First-principles data

| compound | case | theory | remark | electron work function [eV] |
|---|---|---|---|---|
| MoSSe | ultrathin sheet, on the lattice of ZrSSe | DFT (PBE) | doubtful | 5.58 |
| nickel(II) oxide | ultrathin sheet | DFT-LDA | - | 5.22 |
| tantalum(IV) sulfide | ultrathin sheet | DFT (PBEsol) | - | 5.10 |
| MoS2 | sheet, -1% biaxial strain in its plane | DFT (PBEsol) | - | 5.67 |
| cobalt iodide | ultrathin sheet, on the lattice of FeI2 | DFT (PBE) | doubtful | 5.39 |
| HfMoS6Ti | ultrathin sheet | DFT (PBE) | doubtful | 5.65 |
| GaP | sheet | DFT (r2SCAN) | doubtful | 5.86 |
| CIY | ultrathin sheet, -1.2% biaxial strain in its plane | DFT-LDA | - | 4.62 |
| ReSeTe | ultrathin sheet | DFT-LDA | doubtful | 4.20 |
| AgGaSSe | sheet | PBEsol+D3(BJ) | doubtful | 5.54 |
| tantalum ditelluride | ultrathin sheet | WC | - | 4.43 |
| lanthanum tritelluride | ultrathin sheet | DFT (PBEsol) | - | 5.19 |
| HfMoS4 | ultrathin sheet | PBE+SOC | - | 6.19 |
| Ge2MoCrTe6 | sheet | DFT (PBE) | doubtful | 4.19 |
| niobium diselenide | ultrathin sheet, -2.4% biaxial strain in its plane | DFT (PBE) | - | 5.47 |
| Nb2ReS6 | ultrathin sheet | rSCAN | - | 5.94 |
| Fe2PCl | sheet, -0.5% uniaxial strain along a shortest lattice vector | DFT (PBE) | doubtful: the cells may differ in a second way, such as a distortion that only some of them made, so their differences needn't come from the stated change | 5.49 |
| MoTe4V | ultrathin sheet, on the lattice of WMoTe4 | BLYP | doubtful | 4.61 |
| SSeTi | ultrathin sheet | vdW-DF-C09 | doubtful | 5.47 |
| PtS3SeTa | ultrathin sheet, +2% biaxial strain in its plane | DFT (PBEsol) | - | 4.99 |
| niobium dioxide | ultrathin sheet, -1.6% uniaxial strain along a shortest lattice vector | DFT (r2SCAN) | doubtful: the cells may differ in a second way, such as a distortion that only some of them made, so their differences needn't come from the stated change | 7.07 |
| SSnTe | ultrathin sheet | DFT-LDA | - | 5.45 |
| Mo2S3Se | ultrathin sheet, on the lattice of Sn2S3Se | DFT-LDA | doubtful | 5.60 |
| Se4SnZr | ultrathin sheet | DFT (PBE) | - | 6.06 |